DFT results

Calculations on a random O atom in a-InGaZnO₄ (cooling rate 3 K/ps) (defect-free) with LAK with a full core hole on r²SCAN geometries (remark: such values missed their lab check; a learned potential made the glass) yield a mean O K-edge centroid energy for O bonded to 1 In, 1 Ga and 2 Zn (4 sites, 528–548 eV window, 1 eV broadening, calibrated against the experimental ZnO peak) of 538.42 eV and a normalized first moment of the O K-edge XAS (528 to 548 eV, 1 eV broadening, aligned to the measured ZnO peak), averaged across the 3 sites with bonds to 1 In and 3 Zn of 538.45 eV.
With r²SCAN with half a core hole, we obtain for the O atom (of those within 4 Å) whose 1s level changes most at an O vacancy (charge 0) in amorphous Ga₂O₃ (remark: such values missed their lab check; a learned potential made the glass; some sites include a lasting rearrangement of the glass) an O K-edge XAS centroid (528–548 eV, 1 eV broadening, calibrated to the measured ZnO peak, averaged over 33 sites) of 539.19 eV, a centre of gravity of the oxygen K-edge X-ray absorption from 528 to 548 eV, with 1 eV broadening and the energy scale set by the measured ZnO peak, smallest of 33 site values of 538.60 eV, a highest of 33 site-resolved oxygen K-edge absorption centroids (taken from 528 to 548 eV, spectra broadened by 1 eV and calibrated to the experimental ZnO peak) of 539.60 eV, a 1σ of the O K-edge XANES centroid (N = 33 sites) of 0.30 eV and an E_centroid (O K-edge XAS, 528–548 eV, 1 eV broadening, calibrated to expt. ZnO peak, avg. of the 28 sites bonded to 3 Ga) of 539.21 eV.
Calculations on the O atom (of those within 4 Å) whose 1s level changes most at an O vacancy (charge 0) in amorphous In-Zn oxide (In:Zn = 2:1) with LAK with a full core hole on r²SCAN geometries (remark: such values missed their lab check; a learned potential made the glass; some sites may ionize in a larger cell; some sites aren't minima in HSE06; some sites include a lasting rearrangement of the glass) yield a normalized first moment of the O K-edge XAS (528 to 548 eV, 1 eV broadening, aligned to the measured ZnO peak), averaged across the 6 sites with bonds to 3 In and 1 Zn of 538.11 eV, an E_centroid (O K-edge XAS, 528–548 eV, 1 eV broadening, calibrated to expt. ZnO peak, avg. of the 5 sites bonded to 4 In) of 537.98 eV, an average defect-induced shift in the oxygen K-edge absorption onset over 23 sites, each referenced to the same atom without the defect of -0.31 eV, a shift of the O K-edge absorption threshold with respect to the same atom in the absence of the defect, minimum across 23 sites of -1.22 eV, a displacement of the oxygen K-edge absorption threshold energy from the same atom's defect-free value, maximum over 23 sites of 0.48 eV and a 1σ width of the distribution of O K-edge absorption onset shifts over 23 sites of 0.38 eV.